PBE gives the point defect Mn_Fe in R-phase bismuth ferrite (site fraction 1/6) a cell length a of 5.613 Å, a cell length c of 14.02 Å, an average distance from the dopant site to its 6 nearest neighbors of 2.014 Å and a volume change per atom of -0.195 %.

PBEsol gives a (010) slab of ordered WSi1.5Ge0.5 (Amm2, orthorhombic) (9.1 Å slab) an electron work function of 4.48 eV.

RPBE gives a (11-20) film of GaAlN2 (about 8 Å thick) a conduction band minimum below the vacuum level of 3.35 eV.

PBE gives Hf5Nb3C8 (P4/mmm, tetragonal) (remark: doubtful: it includes the strain energy of another functional's geometry) a formation energy from the elements of -0.84 eV atom⁻¹.

AM05 gives YLuO3 (C2/m, monoclinic) a conduction-band effective mass of 0.47 mₑ.

PET-OMat-S (machine-learned potential) predicts that the (11-20) surface of Ga2NAs (P3m1) (5.4 Å film) has a surface energy γ of 0.28 J/m2.

PBEsol predicts that a (111) slab of L12 VIr3 (11.0 Å slab) has an average nearest-neighbour interatomic distance of 2.591 Å, a slab thickness between the outermost nuclei of 8.651 Å and a minimum nearest-neighbour distance of 2.546 Å.

r2SCAN predicts that Ga substituting for Al in B2 NiAl (Pm-3m) (6.25% Ga) has a DOS near E_F (about ±0.4 eV) of 0.436 states/eV per atom.

HSE06@PBE predicts that Zn2SeTe (R3m) has a calculated smallest direct gap of 1.258 eV. In the lab, ZnSe0.5Te0.5 (alloy, F-43m) shows a band gap of 2.12 eV.

PBEsol gives ordered Ta0.375Nb0.625N (Pm, monoclinic) a DOS near E_F (about ±0.4 eV) of 0.190 states/eV per atom.

r2SCAN predicts that the point defect N_O (next to 2 Ru) in Sr2TiRuO6 (P4/mmm, tetragonal) (site fraction 1/24) (remark: doubtful: the average over energy may be far from the value at the Fermi level itself, and can even change the other way) has a DOS near E_F (about ±0.4 eV) of 0.290 states/eV per atom.

r2SCAN predicts that a (11-20) slab of Cd2AsCl (P3m1, trigonal) (8.9 Å slab) has an ionization potential (IP) of 5.35 eV.